Calculated properties

crystal	space group	functional	remark	mixing enthalpy with respect to R3m CdZnSeTe and R3m CdHgSeTe [meV per atom]
ordered Cd0.5Zn0.25Hg0.25Se0.5Te0.5	Cm	HSE06 hybrid DFT	doubtful: it includes the strain energy of another functional's geometry	-1.766